First-principles data

Crystal & Symmetry & Functional & Remark & E_f [eV/atom] \\
\hline
Ga₂ISb & P3m1 & rev-vdW-DF2 & doubtful: it includes the strain energy of another functional's geometry & -0.2 \\
C₂SiZr & P3m1 & PBE & - & -0.1 \\
Ga₃InP₄ & P4̄m2 & PET-MAD-S 1.6 (machine-learned potential) & - & -0.5 \\
Ge2Al2S5 & P-3m1 & PET-OMAD-S (machine-learned potential) & doubtful: it includes the strain energy of another functional's geometry & -0.7 \\